First-principles data

Calculations on a Si dangling bond (backed by three Si, a centre of the Pb family) near the interface of SiO2 on Si0.75Ge0.25(110) strained to Si (0.9 Å into the Si0.75Ge0.25 from interface 1, total charge 0, reaction: Si• + H2O → Si-OH + H) with DFT (r2SCAN) (remark: one path at one site in one model; the bonds that change differ from those named; the released atom ends up bonded, not free; only H's modes are counted; not checked against measurements) yield a zero-point energy of the transition state minus that of the reactant state, with hydrogen of -0.204 eV, a zero-point energy contribution to the forward reaction barrier for deuterium of -0.144 eV, a ΔZPE‡_rev (H) of -0.115 eV, a ΔE_ZPE,rev (D) of -0.082 eV, a zero-point energy correction to the reaction energy, with hydrogen of -0.089 eV and a reaction ZPE change, products minus reactants, with D of -0.063 eV.
Calculations on regular Al-O bond near the a-HfO₂/a-Al₂O₃ interface (1.3 Å into the amorphous Al2O3 from interface 1, total charge 0, reaction: Al-O + H2 → Al-H + H-O) with DFT (r2SCAN) (remark: one path at one site in one model; the bonds that change differ from those named; only H's modes are counted, with one too many at the saddle; not checked against measurements) yield a zero-point energy of the transition state minus that of the reactant state, with hydrogen of -0.008 eV, a zero-point energy contribution to the forward reaction barrier for deuterium of -0.006 eV, a ΔZPE‡_rev (H) of -0.062 eV, a ΔE_ZPE,rev (D) of -0.044 eV, a zero-point energy correction to the reaction energy, with hydrogen of 0.054 eV and a reaction ZPE change, products minus reactants, with D of 0.038 eV.
With DFT (r2SCAN), we obtain for host-network oxygen near the interface of a-InGaZnO₄ covered by a-SiO₂ (6.4 Å into the amorphous InGaZnO4 from interface 1, total charge +1, reaction: O-H → H on another O, sought towards the channel's middle) (remark: one path at one site in one model; the start is hardly a minimum; only H's modes are counted; not checked against measurements) a zero-point energy of the transition state minus that of the reactant state, with hydrogen of -0.108 eV, a zero-point energy contribution to the forward reaction barrier for deuterium of -0.077 eV, a ΔZPE‡_rev (H) of -0.143 eV, a ΔE_ZPE,rev (D) of -0.101 eV, a zero-point energy correction to the reaction energy, with hydrogen of 0.034 eV and a reaction ZPE change, products minus reactants, with D of 0.024 eV.
Calculations on O-vacancy defect near the interface of an amorphous HfO₂ film on amorphous In₂O₃ (1.6 Å into the amorphous In2O3 from interface 2, total charge +1, reaction: H in the O vacancy → the vacancy + H on a nearby anion) with DFT (r2SCAN) (remark: one path at one site in one model; may include a change elsewhere in the stack; the products have a lower arrangement; only H's modes are counted; not checked against measurements) yield a zero-point energy of the transition state minus that of the reactant state, with hydrogen of -0.038 eV, a zero-point energy contribution to the forward reaction barrier for deuterium of -0.027 eV, a ΔZPE‡_rev (H) of -0.180 eV, a ΔE_ZPE,rev (D) of -0.127 eV, a zero-point energy correction to the reaction energy, with hydrogen of 0.142 eV and a reaction ZPE change, products minus reactants, with D of 0.100 eV.
With DFT (r2SCAN), we obtain for a dangling bond on an As atom back-bonded to one As, one Ga and one In, near the interface between Al₂O₃ and In₀.₅Ga₀.₅As(001) terminated by As (1.3 Å into the In0.5Ga0.5As from interface 1, the upper As-terminated (001) face of In0.5Ga0.5As against Al2O3, total charge 0, reaction: As-H + H2O → As-OH + H2) (remark: one path at one site in one model; an end point may not be fully relaxed; more than one step, with one saddle converged; the path dips below its end; only H's modes are counted; not checked against measurements) a zero-point energy of the transition state minus that of the reactant state, with hydrogen of -0.154 eV, a zero-point energy contribution to the forward reaction barrier for deuterium of -0.109 eV, a ΔZPE‡_rev (H) of -0.007 eV, a ΔE_ZPE,rev (D) of -0.005 eV, a zero-point energy correction to the reaction energy, with hydrogen of -0.147 eV and a reaction ZPE change, products minus reactants, with D of -0.104 eV.
With DFT (r2SCAN), we obtain for a Si DB (back bonds: 2 Ge, 1 O) near the HfO₂/SiO₂/Si₀.₇₅Ge₀.₂₅(001) interface (Si₀.₇₅Ge₀.₂₅ pseudomorphic to Si) (0.4 Å into the Si0.75Ge0.25 from interface 4, the lower (001) face of Si0.75Ge0.25 against SiO2, total charge +1, reaction: Si-H + H in a bond of the channel → bare Si + H2) (remark: one path at one site in one model; only H's modes are counted; the same calculation in HSE06 missed its lab check) a zero-point energy of the transition state minus that of the reactant state, with hydrogen of -0.083 eV, a zero-point energy contribution to the forward reaction barrier for deuterium of -0.058 eV, a ΔZPE‡_rev (H) of -0.047 eV, a ΔE_ZPE,rev (D) of -0.033 eV, a zero-point energy correction to the reaction energy, with hydrogen of -0.036 eV and a reaction ZPE change, products minus reactants, with D of -0.025 eV.
Calculations on an O vacancy near the interface of amorphous HfO2 on amorphous In3GaZn2O8 (2.0 Å into the amorphous In3GaZn2O8 from interface 2, total charge 0, reaction: the O vacancy + H2 → 2 H on its cations) with DFT (r2SCAN) (remark: one path at one site in one model; the reactants have a lower arrangement; only H's modes are counted, with one too many at the saddle; not checked against measurements) yield a zero-point energy of the transition state minus that of the reactant state, with hydrogen of -0.004 eV, a zero-point energy contribution to the forward reaction barrier for deuterium of -0.003 eV, a ΔZPE‡_rev (H) of -0.004 eV, a ΔE_ZPE,rev (D) of -0.003 eV, a zero-point energy correction to the reaction energy, with hydrogen of 0.000 eV and a reaction ZPE change, products minus reactants, with D of 0.000 eV.
Calculations on three-coordinated Si defect (2 × N, 1 × O neighbors) near the interface of Si(001) with Si₄O₅N₂ (4.1 Å into the amorphous Si4O5N2 from interface 1, total charge 0, reaction: Si• + NH3 → Si-NH2 + H) with DFT (r2SCAN) (remark: one path at one site in one model; the bonds that change differ from those named; only H's modes are counted, with one too many at the saddle; not checked against measurements) yield a zero-point energy of the transition state minus that of the reactant state, with hydrogen of -0.236 eV, a zero-point energy contribution to the forward reaction barrier for deuterium of -0.167 eV, a ΔZPE‡_rev (H) of 0.057 eV, a ΔE_ZPE,rev (D) of 0.040 eV, a zero-point energy correction to the reaction energy, with hydrogen of -0.293 eV and a reaction ZPE change, products minus reactants, with D of -0.207 eV.